{"compound": "SrSiOS2", "space_group": "P21", "method": "r²SCAN", "formation energy from the elements [eV atom⁻¹]": -2.14}